## Ti5Si3 (P63/mcm), Nb in solid solution, element-rich limits at μi = μi(pure element) or where a vacancy formation energy reaches zero, other compounds neglected
r2SCAN results
remark: this method missed its lab check
activation energy for Ti-vacancy-mediated diffusion at equilibrium under Ti-rich conditions, referenced to the most stable site: 6.01 eV
Q (V_Ti mechanism, equilibrium, Si-rich, from the most stable site): 4.71 eV